## Cd1 Pd1 (space group No. 221), on the lattice of PdIn
DFT-r2SCAN results
mean distance to the nearest neighbour: 2.829 Å
mean distance from the Cd site to its 8 nearest neighbours: 2.829 Å

## S2 Se2 Sn1 V1 (space group No. 164), on the lattice of NbSnS2Se2
rVV10 results
mean distance to the nearest neighbour: 2.588 Å
mean distance from the V site to its 6 nearest neighbours: 2.574 Å

## Ge3S3SeTe2 (space group P31m), on the lattice of Hf3S3SeTe2
r2SCAN+D3(BJ) results
mean distance to the nearest neighbour: 2.541 Å
mean distance from the Ge site to its 6 nearest neighbours: 2.628 Å

## Fe1 Nb1 V1 (space group No. 74), on the lattice of NbMnFe
DFT-r2SCAN results
mean distance to the nearest neighbour: 2.494 Å
mean distance from the V site to its 6 nearest neighbours: 2.364 Å

## Ag1 I4 Rb2 Tl1 (space group No. 10), on the lattice of Rb2KTlI4
DFT-HSE06 results
mean distance to the nearest neighbour: 3.315 Å
mean distance from the Ag site to its 6 nearest neighbours: 3.388 Å

## As1 Mo1 (space group No. 129), on the lattice of MoSi
DFT-r2SCAN results
mean distance to the nearest neighbour: 2.482 Å
mean distance from the As site to its 14 nearest neighbours: 2.801 Å

## K2NiF4-type Ca2SiO4 (space group No. 139), +2.4% uniaxial strain along [110], other dimensions held
DFT-r2SCAN results
mean distance to the nearest neighbour: 1.952 Å
shortest distance from O to its first shell of neighbours: 1.801 Å
longest distance from O to its first shell of neighbours: 1.805 Å

## Bi1 Ga1 In1 P1 (space group No. 156), on the lattice of InGaPSb
DFT-r2SCAN results
mean distance to the nearest neighbour: 2.476 Å
mean distance from the Bi site to its 4 nearest neighbours: 2.701 Å

## IrCu (space group I41/amd), on the lattice of IrRh
DFT-r2SCAN results
mean distance to the nearest neighbour: 2.701 Å
mean distance from the Cu site to its 12 nearest neighbours: 2.701 Å

## Sc3Ru2Pt (space group Cmmm), on the lattice of Sc3Ru2Ni
DFT-r2SCAN results
mean distance to the nearest neighbour: 2.724 Å
mean distance from the Pt site to its 8 nearest neighbours: 2.776 Å

## Ag2LaAs2 (space group P-3m1), on the lattice of Mg2LaAs2
DFT-r2SCAN results
mean distance to the nearest neighbour: 2.765 Å
mean distance from the Ag site to its 4 nearest neighbours: 2.704 Å

## Cu2 Hf1 Mg1 Te4 (space group No. 121), -3% biaxial strain in the (001) plane, other dimensions held
DFT-r2SCAN results
mean distance to the nearest neighbour: 2.593 Å
shortest distance from Hf to its first shell of neighbours: 2.712 Å
longest distance from Hf to its first shell of neighbours: 2.712 Å

## Hf1 Pt1 S6 Zr1 (space group No. 156), +2.25% biaxial strain in the (0001) plane, other dimensions held
r2SCAN+D3(BJ) results
mean distance to the nearest neighbour: 2.515 Å
shortest distance from Hf to its first shell of neighbours: 2.555 Å
longest distance from Hf to its first shell of neighbours: 2.556 Å

## Mo3Rh (space group Pm-3n), on the lattice of Nb3Rh
DFT-r2SCAN results
mean distance to the nearest neighbour: 2.649 Å
mean distance from the Mo site to its 14 nearest neighbours: 2.990 Å

## Au4 Br1 Cl1 Rb6 (space group No. 139), on the lattice of Cs6Au4BrCl
DFT-r2SCAN results
mean distance to the nearest neighbour: 3.670 Å
mean distance from the Rb site to its first shell of neighbours: 3.881 Å

## F2 Hg1 (space group No. 62), +3% uniaxial strain along [100], other dimensions held
DFT-HSE06 results
mean distance to the nearest neighbour: 2.283 Å
shortest distance from F to its first shell of neighbours: 2.260 Å
longest distance from F to its first shell of neighbours: 2.510 Å

## Cd2 Hg2 Se5 Zn1 (space group No. 160), +2.4% biaxial strain in the (10-10) plane, other dimensions held
DFT-r2SCAN results
mean distance to the nearest neighbour: 2.633 Å
shortest distance from Hg to its first shell of neighbours: 2.690 Å
longest distance from Hg to its first shell of neighbours: 2.712 Å

## FrAu3S2 (space group P-3m1), on the lattice of FrAg3S2
DFT-r2SCAN results
mean distance to the nearest neighbour: 2.585 Å
mean distance from the Au site to its 2 nearest neighbours: 2.347 Å

## Au1 Ga1 Sr1 Zn2 (space group No. 44), on the lattice of SrCuZn2Ga
DFT-r2SCAN results
mean distance to the nearest neighbour: 2.662 Å
mean distance from the Au site to its 5 nearest neighbours: 2.574 Å

## Na2 Se3 Ti1 (space group No. 44), on the lattice of Ag2TiSe3
DFT-r2SCAN results
mean distance to the nearest neighbour: 2.438 Å
mean distance from the Na site to its 4 nearest neighbours: 2.679 Å

## LiTlCl2 (space group Cmcm), on the lattice of LiTlBr2
DFT-r2SCAN results
mean distance to the nearest neighbour: 2.693 Å
mean distance from the Cl site to its 2 nearest neighbours: 2.462 Å

## Cs1 K2 O8 P2 Sc1 (space group No. 164), +2.4% uniaxial strain along [11-20], other dimensions held
DFT-r2SCAN results
mean distance to the nearest neighbour: 1.873 Å
shortest distance from Sc to its first shell of neighbours: 2.090 Å
longest distance from Sc to its first shell of neighbours: 2.128 Å

## N4 Ti3 (space group No. 12), on the lattice of Hf3N4
DFT-r2SCAN results
mean distance to the nearest neighbour: 2.017 Å
mean distance from the Ti site to its 6 nearest neighbours: 2.183 Å

## LaPt3Al2 (space group P6/mmm), +6.75% shear strain between [0001] and [11-20]
DFT-r2SCAN results
mean distance to the nearest neighbour: 2.629 Å
shortest distance from Al to its first shell of neighbours: 2.492 Å
longest distance from Al to its first shell of neighbours: 2.639 Å

## Si (space group Ia-3), +2.4% uniaxial strain along [111], other dimensions held
DFT-r2SCAN results
mean distance to the nearest neighbour: 2.324 Å
shortest distance from Si to its first shell of neighbours: 2.322 Å
longest distance from Si to its first shell of neighbours: 2.423 Å

## Ta3 W2 (space group No. 139), on the lattice of Ta3Nb2
DFT-r2SCAN results
mean distance to the nearest neighbour: 2.828 Å
mean distance from the W site to its 8 nearest neighbours: 2.841 Å

## SnPtS2Te2 (space group P2/m), -3.6% uniaxial strain along [100], other dimensions held
r2SCAN+D3(BJ) results
mean distance to the nearest neighbour: 2.530 Å
shortest distance from Te to its first shell of neighbours: 2.684 Å
longest distance from Te to its first shell of neighbours: 2.847 Å

## KNbO3 (space group Amm2), +1.12% shear strain between [001] and [100]
DFT-r2SCAN results
mean distance to the nearest neighbour: 2.062 Å
shortest distance from Nb to its first shell of neighbours: 1.874 Å
longest distance from Nb to its first shell of neighbours: 2.186 Å

## Zr4S3Se2Te3 (space group P3m1), on the lattice of Mo4S3Se2Te3
r2SCAN+rVV10 results
mean distance to the nearest neighbour: 2.668 Å
mean distance from the Zr site to its 6 nearest neighbours: 2.689 Å

## Sn2S3 (space group P-3m1), on the lattice of Sn2Se3
rVV10 results
mean distance to the nearest neighbour: 2.749 Å
mean distance from the S site to its first shell of neighbours: 2.818 Å

## F6 Li2 Ti1 (space group No. 162), +1.12% shear strain between [0001] and [1-100]
DFT-r2SCAN results
mean distance to the nearest neighbour: 1.904 Å
shortest distance from Li to its first shell of neighbours: 1.993 Å
longest distance from Li to its first shell of neighbours: 2.025 Å

## Al2CO (space group P-4m2), +4.5% biaxial strain in the (001) plane, other dimensions held
DFT-r2SCAN results
mean distance to the nearest neighbour: 1.986 Å
shortest distance from C to its first shell of neighbours: 1.973 Å
longest distance from C to its first shell of neighbours: 1.973 Å